Calculated properties

| crystal | symmetry | functional | remark | magnetic moment [μB/atom] |
|---|---|---|---|---|
| Cs2Li2Cu2Te3 | I-4m2, No. 119 | HSE06+D3 | - | 0.00 |
| Nb2Mo7C6O2N2 | P-3m1 | r2SCAN | - | 0.00 |
| Pb15GdPS15 | I4mm, No. 107 | r²SCAN+rVV10 | the magnetic order is undecided | 0.22 |
| Ba3Ga3Ge2TaO14 | P321, No. 150 | r2SCAN | - | 0.00 |
| La2Th | I4/mmm | r²SCAN+rVV10 | - | 0.00 |
| Ag4In4(TeO4)(SO4)7 | Cm, No. 8 | HSE06 | - | 0.00 |
| cubic GeSe | - | PBEsol | - | 0.00 |
| Mg5Sn3Si2P10 | I-4, No. 82 | r²SCAN+rVV10 | - | 0.00 |